According to ωB97M-V//ωB97X-D3(BJ), gaseous AlCpMe2 (name: (cyclopentadienyl)dimethylaluminium) (remark: not checked against measurements; the ion is at best metastable) has an adiabatic EA (anion rearranges during geometry optimization) of -0.17 eV and a vertical detachment energy of the isomerized anion of 0.97 eV.
At the r²SCAN+rVV10 level, a 4-layer stack of BN in Ab Bc Ca Ab stacking (sites labeled bottom to top, uppercase for anions, carriers induced equally by top and bottom gates, Fermi-Dirac occupations at 300 K, frozen geometry) (remark: not checked against measurements; rough if the carriers fill a light pocket) shows a Fermi level (VBM set to zero) when doped with 3×10¹³ holes per square centimetre of 1 meV, a Fermi level (VBM set to zero) when doped with 1×10¹³ holes per square centimetre of 29 meV and a Fermi level (VBM set to zero) when doped with 0.3×10¹³ holes per square centimetre of 56 meV.
At the r²SCAN + harmonic transition-state theory level, missing O atom near the interface of a SiO2 film on Si(001) (1.3 Å into the amorphous SiO2 from interface 1, total charge +1, reaction: Si-H-Si → Si-Si + H on a nearby anion) (remark: one path at one site in one model; the products have a lower arrangement; only H's modes are counted; no tunnelling; not checked against measurements) shows a k_H/k_D for the reverse reaction at 125 °C of 4.2 and a k_H/k_D for the reverse reaction at 400 °C of 2.5.
At the ωB97M-V//ωB97X-D3(BJ) level, the gas-phase dissociative electron attachment e⁻ + GaEt2 → GaEt + C2H5⁻ (remark: not checked against measurements) shows a 0 K thermochemical limit for the reaction of 1.44 eV.
At the r²SCAN + Boltzmann transport with a constant mean free path level, LaMg2Cu9 in No. 194 (at the r2SCAN equilibrium geometry) (remark: this method missed its lab check; the bands' parts of the mean Hall coefficient nearly cancel, so unequal scattering could change even its sign) shows an ordinary low-field Hall coefficient R_H for B ∥ a at 295 K (negative for electrons) of 3.56 ×10⁻¹⁰ m³/C, a low-field ordinary R_H (295 K, H ∥ c) of -3.38 ×10⁻¹⁰ m³/C and an orientationally averaged weak-field ordinary Hall coefficient at 295 K of 1.24 ×10⁻¹⁰ m³/C.
According to PBE0-D3(BJ)/SMD//B3LYP-D4, the aqueous cleavage of the Sn-O bond of Sn(CH3)(OH)2-OSn(OH)2CH3 (a cluster model of a tin-oxo resist) by NH3 (3 further explicit waters, etchant at 1 mol/L, a path on which the metal first binds the new group) (remark: this method missed its lab check; includes the metal's uptake of water; the metal may hold too few waters; forms with a further bridge, which can be much lower, were left out) has a G_rel of the reactant complex (RC) at 25 °C, with the infinitely separated reactants set to zero of 2.0 kJ mol⁻¹, a Gibbs free energy change at 25 °C from the separated reactants to transition state 1 (Sn-N bond-forming step) of 16.3 kJ mol⁻¹, a ΔG(INT1) at 25 °C relative to separated reactants (scissile bond intact, incoming non-water ligand coordinated to the metal) of -11.7 kJ mol⁻¹, a Gibbs energy ΔG at 25 °C of transition state 2 (2 hydrogen transfers) referenced to infinitely separated reactants of 13.0 kJ mol⁻¹, a G(INT2) − G(separated reactants) at 25 °C (bond intact, new non-aqua ligand on the metal) of -22.0 kJ mol⁻¹ and a free energy of the third transition state (Sn-O bond breaking) with respect to the isolated reactants at 25 °C of 4.4 kJ mol⁻¹.
At the HSE06 on r²SCAN geometries level, the coherent twin boundary on (111) in ZnS in F-43m (a rotation twin, with 2×10²⁰ free electrons per cm³) (remark: not checked against measurements; the cell has little or no gap) shows a fault energy per unit area of 3.3 mJ/m².
According to PBEsol + a Boltzmann-Landauer line model, a polycrystalline θ-CuAl2 interconnect line with a 1 nm nonconducting liner (trench twice as deep as wide, 295 K, diffuse walls, no grain boundaries) (remark: not checked against measurements; some of the line model's inputs missed their lab checks) has a line resistance per unit length at 12 nm trench width of 450 Ω/μm.
At the harmonic transition-state theory on RPBE//rev-vdW-DF2 level, splitting of chemisorbed Al(CH3)2Br into adsorbed Al(CH3)2 and a bromine adatom on Al-terminated Al3Ta(110) shows a log10 k_f(200 °C) in s⁻¹ of 8.3, a log10 k_f(300 °C) in s⁻¹ of 9.0, a log10 k_f(400 °C) in s⁻¹ of 9.5, a common logarithm of the rate constant of the back reaction in s⁻¹ per site, at 300 °C and unit coverages of 10.1 and a log10 γ at 300 °C, γ = reaction probability per gas-surface collision of -3.9.
At the r2SCAN meta-GGA level, a Ga atom (neighbours O at 1.88, 1.88 and 1.88 Å; nearest metal Ga at 3.01 Å; 2.19 Å from the defect) with the most spin in its sphere at an O vacancy (charge +1; the missing O was bonded to 2 Ga and 1 Zn; nearest metals Ga at 1.8 Å, Zn at 2.1 Å, Ga at 2.2 Å, Zn at 2.8 Å and Ga at 3.2 Å) in amorphous indium gallium zinc oxide with an atomic ratio of In:Ga:Zn = 2:3:1 (remark: not checked against measurements; a learned potential made the glass; it may ionize in a larger cell; this method's Ga and In couplings were 30 to 70% too small in two measured radicals; the isotropic part lacks core polarization; this form is never the stable one in HSE06) shows an isotropic hyperfine coupling a_iso of gallium-69 of 2655 MHz, a ⁶⁹Ga principal hyperfine coupling (smallest in magnitude) of 2595 MHz, a ⁶⁹Ga hyperfine principal value (intermediate in magnitude) of 2597 MHz and a ⁶⁹Ga hyperfine tensor eigenvalue of greatest magnitude of 2772 MHz.
According to transition-state theory on ωB97M-V//r²SCAN+rVV10, tricarbonyl(trimethylenemethane)ruthenium adsorbed on a full inhibitor layer of trimethoxy(propyl)silane (bound by Si(nPr)(OMe)3 + H* → SiC5H13O2* + CH4O; 2.3 per nm²) on hydroxylated monoclinic ZrO2(-111), with 4.5 bridging OH per nm² (1.33 nm² cell) (remark: not checked against measurements; with estimated vibrations) has a log10(k_des/s⁻¹) for molecular desorption at 150 °C of 12.3.
According to DFT (PBEsol), the (1 1 -2 10) surface of Co in P63/mmc (unreconstructed, vicinal to (0001)) (remark: not checked against measurements) has an electron work function of 4.58 eV.
At the ωB97M-V//ωB97X-D3(BJ) level, vapor-phase Mo(CO)2(PF3) splitting into neutral Mo(CO)2 and PF3 fragments (remark: not checked against measurements; a ground state's spin is unsure) shows a bond dissociation energy at 0 K of 2.31 eV.
At the transition-state theory on r²SCAN+rVV10 level, the reaction [C4H9S]* + WCl5 → Cl* + [C4H9S]WCl4 at a full inhibitor layer of butanethiol (bound by BuSH → C4H9S* + ½ H2; 5.6 per nm²), less one molecule per cell, on clean (100) surface of TiN (supercell area 1.78 nm², p_gas = 10 Pa) (remark: not checked against measurements; from a constrained structure, not a true saddle; its electronic state is in doubt; the reference layer relaxed to a lower form; the top may be a constrained point on the way into the layer; with estimated vibrations) shows an Arrhenius activation energy of the reaction from the adsorbed state at 400 °C of 0.82 eV, a lg(A/s⁻¹) for the forward reaction of the adsorbed reactant, T = 400 °C of 12.2 and a log10 of the rate constant from the adsorbed state in s⁻¹ at 400 °C of 6.0.
At the rev-vdW-DF2 level, subsurface interstitial H under the Ir(100) surface (1.7 H atoms/nm², most stable site up to 2.15 Å deep) (remark: this method missed its lab check on pure metals; the real surface reconstructs, unlike this one; reference state: not fully relaxed) shows an E − E(H on surface) of 1.75 eV.
At the transition-state theory on rev-vdW-DF2//r²SCAN+rVV10 level, bis(cyclopentadienyl)ruthenium adsorbed on a full inhibitor layer of butanethiol (bound by BuSH → C4H9S* + ½ H2; 6.1 per nm²), less one molecule per cell, on bare (111) face of copper (supercell area 1.48 nm², p_gas = 10 Pa) (remark: not checked against measurements; with estimated vibrations) shows a common logarithm of the fraction of sites occupied by the intact molecule at equilibrium at 250 °C, disregarding reactions of -12.0.